When monoclinic ZrMo2O8 (zirconium molybdate) (C2/m) is calculated with rev-vdW-DF2, the computed band gap is 2.92 eV. When the cubic MgLaCuZn(110) surface (F-43m) (7.3-Å-thick slab) is calculated with HSE06 hybrid DFT, the computed band gap is 0.00 eV. When the tetragonal Nb6MoCr(100) surface (I4/mmm) (4.5-Å-thick slab) is calculated with HSE06 hybrid DFT, the computed band gap is 0.00 eV. We ran HSE06 hybrid DFT on the (11-20) surface of SrPtPdO6 (P312) (5.2 Å film) and found that its computed band gap is 1.68 eV. When the trigonal Ba2CdZnO2S2(11-20) surface (P3m1) (6.1-Å-thick slab) is calculated with HISS, the computed band gap is 3.77 eV. When the cubic MgScRhPt(110) surface (F-43m) (4.5-Å-thick slab) is calculated with r2SCAN meta-GGA, the computed band gap is 0.00 eV. When cubic LaPo (lanthanum polonide) (Fm-3m) is calculated with r2SCAN+SOC, the computed band gap is 0.00 eV. We ran HISS on the tetragonal Nb2Rh(101) surface (I4/mcm) (8.0-Å-thick slab) and found that its computed band gap is 0.00 eV. When the (100) facet of orthorhombic HgS (mercury sulfide) (Pmn2_1) (3.8-Å-thick slab) is calculated with HSEsol, the computed band gap is 1.87 eV. When bulk HgS (α (trigonal)) is measured, the band gap is 2.0 eV. When the tetragonal BaZnAl3(100) surface (I-4m2) (8.9-Å-thick slab) is calculated with HSE06 hybrid DFT, the computed band gap is 0.00 eV. When the orthorhombic FePtCu(100) surface (Imm2) (6.7-Å-thick slab) is calculated with HSE06 hybrid DFT, the computed band gap is 0.00 eV. We ran r2SCAN meta-GGA on the tetragonal Nb5Mo3(110) surface (P4/mmm) (4.5-Å-thick slab) and found that its computed band gap is 0.00 eV. We ran HSE06 hybrid DFT on a two-dimensional structure of monoclinic MnAlTe4 (P2/m) (2L) and found that its computed band gap is 0.00 eV. We ran vdW-DF-C09 on tetragonal ScNi2Ge2 (I4/mmm) and found that its computed band gap is 0.00 eV. We ran r2SCAN meta-GGA on the orthorhombic LaNiSnSi(001) surface (Cmcm) (4.3-Å-thick slab) and found that its computed band gap is 0.00 eV. We ran DFT (PBEsol) on orthorhombic ZrTi2Ni4Si4 (Immm) and found that its computed band gap is 0.00 eV. When a two-dimensional structure of hexagonal AlB2N3 (P6_3/mcm) (5L) is calculated with r2SCAN meta-GGA, the computed band gap is 3.76 eV. When the tetragonal NbRu2Al(110) surface (P4/mmm) (4.4-Å-thick slab) is calculated with DFT (PBEsol), the computed band gap is 0.00 eV. When monoclinic Cu4ScInAl2S4Se4 (C2) is calculated with TM, the computed band gap is 1.08 eV. We ran HSE06 hybrid DFT on the tetragonal CoNi2Cu(110) surface (P4/mmm) (7.0-Å-thick slab) and found that its computed band gap is 0.00 eV. We ran r2SCAN+D3(BJ)+SOC on the (101) surface of Ag4Sn (I4/m) (3.5 Å film) and found that its computed band gap is 0.00 eV. When the (11-20) facet of trigonal Rb2HfF6 (rubidium hexafluorohafnate) (P-3m1) (12.2-Å-thick slab) is calculated with OFR2, the computed band gap is 6.42 eV. When the orthorhombic Rh2B(001) surface (Pnnm) (7.9-Å-thick slab) is calculated with HISS+SOC, the computed band gap is 0.00 eV. We ran MS1 on the cubic Ba2AuP(110) surface (Fm-3m) (13.8-Å-thick slab) and found that its computed band gap is 0.70 eV. When H4Hg2N2BrCl (Pmm2) is calculated with rev-vdW-DF2, the computed band gap is 2.23 eV. When the tetragonal Sc2TiZn3(110) surface (P4/mmm) (6.9-Å-thick slab) is calculated with HSE06 hybrid DFT, the computed band gap is 0.00 eV. We ran HSE12s on cubic ReAl12 (Im-3) and found that its computed band gap is 0.00 eV. When the cubic MgLaAgIn(110) surface (F-43m) (10.3-Å-thick slab) is calculated with HSE03+SOC, the computed band gap is 0.00 eV. When Ba4MgSn (P4/mmm) is calculated with DFT (PBEsol), the computed band gap is 0.00 eV. We ran HSE12s on the rhombohedral ScZrN2(11-20) surface (R-3m) (4.8-Å-thick slab) and found that its computed band gap is 0.00 eV. When orthorhombic Ni5Sn3 (Cmmm) is calculated with HSE03, the computed band gap is 0.00 eV. When the rhombohedral KScS2(11-20) surface (R-3m) (9.5-Å-thick slab) is calculated with r2SCAN meta-GGA, the computed band gap is 1.97 eV.